{"compound": "IGZO", "space_group": "P2/m", "system": "Rh(Ga) defect, with its cations ordered, net spin 0 μB at charge +2 and 1 μB at charge +1", "method": "DFT-r2SCAN", "remark": "one charge would lose its carrier to a band; this method missed its lab check", "charge-state transition level (2+/1+) referenced to the VBM [eV]": -0.03, "charge-state transition level (2+/1+) under the CBM [eV]": 1.82}
{"compound": "methylated amorphous SiO2 (a model of SiOCH), with 2.8 Si-CH3 and 1.4 OH per nm²", "system": "reaction O-H* + Ru(dmpd)2 → O-Ru(dmpd)* + Hdmpd (Ru(dmpd)2 = bis(2,4-dimethylpentadienyl)ruthenium) at a full inhibitor layer of bis(dimethylamino)dimethylsilane (bound by SiMe2(NMe2)2 + H* → SiC4H12N* + C2H7N; 0.7 per nm²), 1.45 nm² cell, gas at 10 Pa", "method": "transition-state theory on r2SCAN+rVV10", "remark": "not checked against measurements; a higher saddle may lie on the way; from a constrained structure, not a true saddle; one patch of a glass that a learned potential made; the slab may have a lower form; the true top may be higher; with estimated vibrations", "log10(net TOF / s⁻¹) at 150 °C, without competing reactions": -26.8, "log10(net TOF / s⁻¹) at 250 °C, without competing reactions": -21.8, "log10(net TOF / s⁻¹) at 350 °C, without competing reactions": -18.4}